At the RPA@PBEsol level, FePt<sub>5</sub> (space group Cmmm) (ferromagnetically ordered) (remark: doubtful: it includes the strain energy of another functional's geometry) shows an energy of formation of -0.18 eV/atom.
According to vdW-DF2, Sr₂PdI (strontium palladium iodide) (space group P2₁/m, No. 11) (remark: doubtful: it includes the strain energy of another functional's geometry) has an energy of formation of -1.34 eV/atom.
According to PBEsol, InAlBP<sub>3</sub> (space group Imm2) has an energy of formation of -0.13 eV/atom.
According to r2SCAN+rVV10, Ru<sub>6</sub>Pd<sub>5</sub>Ni (space group Immm) (remark: doubtful: it includes the strain energy of another functional's geometry) has an energy of formation of 0.29 eV/atom.
According to HSE06, Ba4Sn2Bi5 (space group P2/m) (remark: doubtful: it includes the strain energy of another functional's geometry) has an energy of formation of -0.75 eV/atom.
According to HSE06, NiCo<sub>6</sub>In (space group P4/mmm) (remark: doubtful: it includes the strain energy of another functional's geometry) has an energy of formation of -0.04 eV/atom.
At the PBEsol level, Cu<sub>3</sub>BS<sub>4</sub> (space group I-42m) shows an energy of formation of -0.37 eV/atom.
At the BEEF-vdW level, RuCo<sub>4</sub>Al<sub>5</sub> (space group P4/mmm) shows an energy of formation of -0.61 eV/atom.
At the PBEsol level, CdZn<sub>4</sub>SSe<sub>4</sub> (space group I-4m2) shows an energy of formation of -0.66 eV/atom.
According to TM, Sn<sub>3</sub>Ti<sub>2</sub>SSe<sub>9</sub> (space group P3m1) (remark: doubtful: it includes the strain energy of another functional's geometry) has an energy of formation of -0.73 eV/atom.
At the rev-vdW-DF2 level, UNI (space group P4/nmm) shows an energy of formation of -1.53 eV/atom.
According to r2SCAN, Ba4Hf3O10 (space group I4/mmm) has an energy of formation of -3.65 eV/atom.
According to SevenNet-l3i5 (machine-learned potential), SnZn<sub>5</sub>Te<sub>6</sub> (space group P3m1) has an energy of formation of -0.42 eV/atom.
According to HSE06, MoNi<sub>4</sub>Pd<sub>2</sub>Zn (space group P-4m2) (remark: doubtful: it includes the strain energy of another functional's geometry) has an energy of formation of -0.08 eV/atom.
According to HSE06, CsTlTcFCl<sub>5</sub> (space group P4mm) (remark: doubtful: it includes the strain energy of another functional's geometry) has an energy of formation of -1.30 eV/atom.
According to LDA, Ba<sub>2</sub>AgAuTe<sub>2</sub>F<sub>2</sub> (space group P-4m2) (remark: doubtful: it includes the strain energy of another functional's geometry) has an energy of formation of -1.98 eV/atom.
According to LDA, SrCuO<sub>6</sub>I (space group P-31m) (remark: doubtful: it includes the strain energy of another functional's geometry) has an energy of formation of -0.99 eV/atom.
At the r2SCAN+rVV10 level, VSn<sub>2</sub>PtSe<sub>8</sub> (space group P-3m1) shows an energy of formation of -0.50 eV/atom.
According to HSE06, TiNbCo2Cu (space group Ama2) has an energy of formation of 0.09 eV/atom.
At the HSE06 level, AgAuIn<sub>4</sub> (space group Amm2) (remark: doubtful: it includes the strain energy of another functional's geometry) shows an energy of formation of -0.07 eV/atom.
According to MACE-MPA-0 (machine-learned potential), ScPt2Zn2 (space group P4/mmm) has an energy of formation of -0.70 eV/atom.
At the PBEsol level, Mg3SnSeTe3 (space group R3m) shows an energy of formation of -0.75 eV/atom.
According to r2SCAN, BaLaMn<sub>2</sub>S<sub>5</sub> (space group P4/mmm) (remark: doubtful: it includes the strain energy of another functional's geometry) has an energy of formation of -1.72 eV/atom.
At the HSE06 level, MgTiCuGa (space group Pmmm) (remark: doubtful: it includes the strain energy of another functional's geometry) shows an energy of formation of -0.20 eV/atom.